Computed values

crystal; space group; functional; result
CuC4N3; Cc; r²SCAN; formation energy from the elements 0.42 eV/atom
CoH5K2; P4/mmm; r²SCAN; "mass density 2.10 g/cm³; cohesion energy 2.48 eV/atom"
LiZnGe; P4/nmm; GGA-PBEsol; formation energy from the elements -0.20 eV/atom
LuRu2Sb; Fm-3m; a learned potential, quasi-harmonic to first order, on a structure that the potential relaxed and DFT didn't; "average linear thermal expansion coefficient at 300 K (machine-learning potential) 8.1 10⁻⁶/K; average linear CTE (300–1000 K, MLIP) 8.4 10⁻⁶/K; average Grüneisen parameter at 300 K from a machine-learning potential 1.89; constant-volume temperature derivative of pressure at 300 K from a machine-learned force field 4.46 MPa/K; αa(300 K) from a machine-learned interatomic potential 8.1 10⁻⁶/K; b-axis CTE at 300 K (ML potential) 8.1 10⁻⁶/K"